Computed values

Ag1 Ti2 (No. 65) by optB86b-vdW (remark: doubtful: it includes the strain energy of another functional's geometry) → relative energy vs. I4/mmm ordering 164.1 meV per atom
Sc4SiSe2S (Pmmm) by OFR2 (remark: doubtful: it includes the strain energy of another functional's geometry) → relative energy vs. I4/mmm ordering 15.14 meV per atom